PBEsol ΔSCF on r2SCAN+rVV10 geometries run on hydroxyl-covered monoclinic HfO2(-111) with OH densities of 2.3 nm⁻² (terminal) and 2.3 nm⁻² (bridging), surface Hf atom (bonded to 7 O; 1.8 Å below the adsorbate-free surface's top heavy atom) beside reacted acetic acid (split into C2H3O2 (on Hf) and H (on O)), adsorbed at an areal density of 0.76/nm² (remark: its lab check passed, but had no case like this; its calibration, in a metal, may not carry over; other products may be lower; less sure for a transition metal in a compound) finished: Hf 4f7/2 core ionization energy (relative to the vacuum level of the surface with no adsorbate, calibrated using one experimental peak) = 21.14 eV